Simulation summary

| compound | space group | case | theory | DOS within ~0.2 eV of EF [states/eV per atom] |
|---|---|---|---|---|
| Zr2TaSe5Te | Cm | 2D form, layer count 2 | rVV10 | 0.427 |
| Au4Cu | I4/mmm | (110) surface plane, d_slab = 8.1 Å | r²SCAN+D4 | 0.299 |
| MnP-type RhSb | - | - | LDA | 0.434 |
| LaAuIn | Pnma | (110) surface plane, d_slab = 8.1 Å | PBEsol | 0.630 |